| Compound | Space group | Functional | Remark | Result |
|---|---|---|---|---|
| interface of InP with InP0.6875Sb0.3125 on InP(001) | - | HSE06 with spin–orbit coupling | - | electron barrier from the first layer into the second -0.0310 eV; calculated first layer's gap 1.38 eV |
| tetragonal ScVO4(100) on TiO2(110) (P42/mnm) | - | r2SCAN+rVV10 with HSE06 band edges | - | valence offset (film less substrate) -0.865 eV; conduction offset (film less substrate) -0.100 eV |
| interface of β-In0.25Ga1.75O3 with β-Al0.25Ga1.75O3 on β-In0.25Ga1.75O3(−201) | - | a dielectric-dependent hybrid with spin–orbit coupling | this method failed a lab check: barrier for holes | hole barrier from the first layer into the second 0.0708 eV |
| cubic La2O3(110) on cubic SrTiO3(110) | - | r2SCAN+rVV10 with HSE06 band edges | - | valence offset (film less substrate) -0.121 eV; conduction offset (film less substrate) 1.45 eV |
| cubic GaN(111)B/orthorhombic Cu2HgSiSe4(110) stack, coincidence cell 2 | - | r2SCAN+rVV10 | - | work of separation 0.848 J/m²; shortest distance across 1.93 Å |
| GaAs/In0.1875Al0.5Ga0.3125As on GaAs(001) | - | HSE06 with spin–orbit coupling | - | electron barrier from the first layer into the second 0.247 eV; hole barrier from the first layer into the second 0.224 eV; calculated first layer's gap 1.30 eV; calculated second layer's gap 1.78 eV |
| Cr(110) on LiYF4(112) (scheelite structure) | - | r2SCAN+rVV10 with HSE06 band edges | - | electron barrier 3.65 eV |
| cubic ErSb(100)/cubic NiO(100) stack | - | r2SCAN+rVV10 | this method failed a lab check: work of separation | work of separation 1.30 J/m² |
| cubic NbN(100)/monoclinic AlNbO4(110) stack | - | r2SCAN+rVV10 with HSE06 band edges | this method failed a lab check: a barrier's change between two metals on one substrate | electron barrier 1.06 eV; hole barrier 4.06 eV |
| cubic Ca(111)/monoclinic Zn3Mo2O9(001) stack | - | r2SCAN+rVV10 | - | shortest distance across 2.21 Å; interface dipole -0.729 eV |
| Mg2Ir5BeB2 | No. 127 | r2SCAN | - | shear modulus 114 GPa; Young's modulus 295 GPa |
| hexagonal Nb4AlC3(0001)/trigonal ZrTe2(0001) stack | - | r2SCAN+rVV10 | - | work of separation 1.77 J/m²; shortest distance across 2.77 Å; contact potential -0.337 eV |
| Zr7N8 | No. 2 | r2SCAN+rVV10 | - | work of adhesion to Cu(111) by r2SCAN+rVV10 1.84 J/m²; energy of the interface with Cu(111) by r2SCAN+rVV10 1.69 J/m²; wetting ratio with Cu(111) by r2SCAN+rVV10 0.49 |
| orthorhombic Ag2GeO3(011)/tetragonal SnO2(100) stack | - | r2SCAN+rVV10 | - | work of separation 1.32 J/m²; shortest distance across 1.94 Å; interface dipole -1.30 eV |
| orthorhombic YGe3(010)/cubic TiRu(100) stack | - | r2SCAN+rVV10 | - | work of separation 4.50 J/m²; shortest distance across 2.40 Å; contact potential 1.04 eV |
| hexagonal Tc(10-10)/tetragonal Ba4Sb2O(001) stack | - | r2SCAN+rVV10 | this method failed a lab check: work of separation | work of separation 1.47 J/m² |